Calculated properties

Q: What does optB86b-vdW give for the (100) surface of WCrB [Immm] (thickness t = 9.1 Å) (remark: doubtful: it includes the strain energy of another functional's geometry)?
A: The surface energy is 4.3 J/m².

Q: What does r2SCAN give for the (010) surface of Hf₂ZrIrAu₂Al₃ [Amm2] (thickness t = 17.5 Å)?
A: The surface energy is 2.0 J/m².